Simulation summary

formula	system	method	remark	log10 of the uptake rate on H-terminated Si(110) over that on SiO2 (400 °C)	log10 of the uptake rate on H-terminated Si(110) over that on SiO2 (500 °C)	log10 of the uptake rate on H-terminated Si(110) over that on SiO2 (600 °C)
Si(110), with one H on each top Si atom versus amorphous SiO2 with 4.1 OH per nm²	initial uptake of GeH4 with no inhibitor, at 10 Pa precursor	transition-state theory on rev-vdW-DF2//r²SCAN+rVV10 (no better than guessing on published processes)	this method missed its lab check on sticking probabilities; first steps on ideal surfaces, not a film's selectivity; one patch of a glass that a learned potential made; the reference surface relaxed to a lower form; the slab has a lower form; this approach missed its lab check on selectivity; uptake on H-terminated Si(110) may be too high	-4.2	-3.5	-3.0